Cu (space group Fm-3m), substitutional Os on the Cu site at the 1/2⟨110⟩ edge dislocation, dislocation with b = 1/2⟨110⟩ lying along ⟨112⟩ in the (111) slip plane, defect–image distance 8.7 Å along the line by DFT-PBEsol => distance from Os to its nearest atom (at the core) 2.49 Å, Löwdin charge of Os (at the core) -0.55 e, distance of its best site from the core's centre 4.3 Å, excess Voronoi volume of its best site in the clean core 5.9 %
Mo (space group Im-3m), Os solute substituting for Mo at the screw dislocation with Burgers vector 1/2⟨111⟩, b = 1/2⟨111⟩, ξ ∥ ⟨111⟩, defect repeated periodically every 8.1 Å along the line by DFT-PBEsol => distance from Os to its nearest atom (at the core) 2.64 Å, Löwdin charge of Os (at the core) 0.17 e, distance of its best site from the core's centre 1.6 Å, excess Voronoi volume of its best site in the clean core 3.3 %